| Compound | Method | Distance from As to B (the 4 nearest B) [Å] | Stretching force constant between As and B (the 4 nearest B) [eV/Å²] |
|---|---|---|---|
| cubic boron arsenide | PBEsol | 2.07 | 8.4 |